[LAK on r²SCAN geometries] amorphous InGaZnO4 of low density (5.53 g/cm³), In atom (bonded to 5 O at 2.10 to 2.18 Å), defect-free, quenched sample 2 (remark: such values missed their lab check, which had only other elements; a learned potential made the glass): nuclear quadrupole interaction constant C_Q(¹¹⁵In) = 156 MHz